Computed values

* Mg_Ta substitutional defect in amorphous TaC, mean value over the sites sampled: PBEsol on r²SCAN geometries (remark: not checked against measurements; a learned potential made the glass; some hops differ from the host atom's; some hops don't start from their lowest state; sites were chosen for an easy hop of the host's atom) binding energy to a neighbouring Ta vacancy (positive if they attract) 0.20 eV
* Pd_Ta substitutional defect in amorphous Ta36Si14N50, mean value over the sites sampled: PBEsol on r²SCAN geometries (remark: not checked against measurements; a learned potential made the glass; the glass settled further at some sites; some hops differ from the host atom's; only 1 site gave a value; sites were chosen for an easy hop of the host's atom) binding energy to a neighbouring Ta vacancy (positive if they attract) -0.73 eV, activation energy of the vacancy hop relative to Ta's own (barrier difference less binding) 0.21 eV
* Ge on Ta's site in amorphous Ru50Ta50, mean over sites: r2SCAN meta-GGA (remark: not checked against measurements; a learned potential made the glass; only 1 site gave a value; sites were chosen for an easy hop of the host's atom) binding energy to a neighbouring Ta vacancy (positive if they attract) 0.42 eV
* Ga_Ta substitutional defect in amorphous Ta36Si14N50, mean value over the sites sampled: PBEsol on r²SCAN geometries (remark: not checked against measurements; a learned potential made the glass; only 1 site gave a value; sites were chosen for an easy hop of the host's atom) binding energy to a neighbouring Ta vacancy (positive if they attract) -0.26 eV, barrier to hop into a neighbouring Ta vacancy 0.43 eV, activation energy of the vacancy hop relative to Ta's own (barrier difference less binding) -0.31 eV
* W_Ta substitutional defect in amorphous Ta50C25N25, mean value over the sites sampled: RPBE on r²SCAN geometries (remark: not checked against measurements; a learned potential made the glass; sites were chosen for an easy hop of the host's atom) binding energy to a neighbouring Ta vacancy (positive if they attract) -0.08 eV, barrier to hop into a neighbouring Ta vacancy 1.40 eV, activation energy of the vacancy hop relative to Ta's own (barrier difference less binding) 0.23 eV
* Ag_Ta substitutional defect in amorphous Ru50Ta50, mean value over the sites sampled: RPBE on r²SCAN geometries (remark: not checked against measurements; a learned potential made the glass; only 2 sites gave a value; sites were chosen for an easy hop of the host's atom) binding energy to a neighbouring Ta vacancy (positive if they attract) 0.10 eV, barrier to hop into a neighbouring Ta vacancy 0.59 eV
* Al_Ta substitutional defect in amorphous TaB2, mean value over the sites sampled: RPBE on r²SCAN geometries (remark: not checked against measurements; a learned potential made the glass; sites were chosen for an easy hop of the host's atom) binding energy to a neighbouring Ta vacancy (positive if they attract) 0.10 eV, barrier to hop into a neighbouring Ta vacancy 0.60 eV, activation energy of the vacancy hop relative to Ta's own (barrier difference less binding) -1.32 eV
* Rh on Ta's site in amorphous Ta4N5, mean over sites: PBEsol on r²SCAN geometries (remark: not checked against measurements; a learned potential made the glass; some hops differ from the host atom's; sites were chosen for an easy hop of the host's atom) binding energy to a neighbouring Ta vacancy (positive if they attract) -0.75 eV, activation energy of the vacancy hop relative to Ta's own (barrier difference less binding) 0.31 eV
* Al on Ta's site in amorphous Ru37Ta37N26, mean over sites: PBEsol on r²SCAN geometries (remark: not checked against measurements; a learned potential made the glass; only 2 sites gave a value; sites were chosen for an easy hop of the host's atom) binding energy to a neighbouring Ta vacancy (positive if they attract) 0.22 eV, barrier to hop into a neighbouring Ta vacancy 0.62 eV, activation energy of the vacancy hop relative to Ta's own (barrier difference less binding) -1.16 eV
* Cu_Ta substitutional defect in amorphous Ta50Si20N30, mean value over the sites sampled: RPBE on r²SCAN geometries (remark: not checked against measurements; a learned potential made the glass; sites were chosen for an easy hop of the host's atom) binding energy to a neighbouring Ta vacancy (positive if they attract) 0.17 eV
* Sn_Ta substitutional defect in amorphous Ta4N5, mean value over the sites sampled: RPBE on r²SCAN geometries (remark: not checked against measurements; a learned potential made the glass; only 2 sites gave a value; sites were chosen for an easy hop of the host's atom) binding energy to a neighbouring Ta vacancy (positive if they attract) 0.60 eV
* Zn on Ta's site in amorphous TaN, mean over sites: PBEsol on r²SCAN geometries (remark: not checked against measurements; a learned potential made the glass; some hops differ from the host atom's; only 2 sites gave a value; sites were chosen for an easy hop of the host's atom) binding energy to a neighbouring Ta vacancy (positive if they attract) -0.05 eV
* B_Ta substitutional defect in amorphous TaN, mean value over the sites sampled: PBEsol on r²SCAN geometries (remark: not checked against measurements; a learned potential made the glass; some hops differ from the host atom's; some hops don't start from their lowest state; sites were chosen for an easy hop of the host's atom) binding energy to a neighbouring Ta vacancy (positive if they attract) 0.52 eV, activation energy of the vacancy hop relative to Ta's own (barrier difference less binding) -0.55 eV
* Hf_Ta substitutional defect in amorphous Ta36Si14N50, mean value over the sites sampled: PBEsol on r²SCAN geometries (remark: not checked against measurements; a learned potential made the glass; only 1 site gave a value; sites were chosen for an easy hop of the host's atom) binding energy to a neighbouring Ta vacancy (positive if they attract) 0.51 eV, barrier to hop into a neighbouring Ta vacancy 0.48 eV, activation energy of the vacancy hop relative to Ta's own (barrier difference less binding) -1.02 eV
* Ru_Ta substitutional defect in amorphous Cu50Ta50, mean value over the sites sampled: RPBE on r²SCAN geometries (remark: not checked against measurements; a learned potential made the glass; only 2 sites gave a value; sites were chosen for an easy hop of the host's atom) binding energy to a neighbouring Ta vacancy (positive if they attract) -0.39 eV, barrier to hop into a neighbouring Ta vacancy 0.86 eV
* Ir_Ta substitutional defect in amorphous TaB2, mean value over the sites sampled: PBEsol on r²SCAN geometries (remark: not checked against measurements; a learned potential made the glass; some hops differ from the host atom's; sites were chosen for an easy hop of the host's atom) binding energy to a neighbouring Ta vacancy (positive if they attract) 0.02 eV, activation energy of the vacancy hop relative to Ta's own (barrier difference less binding) -1.17 eV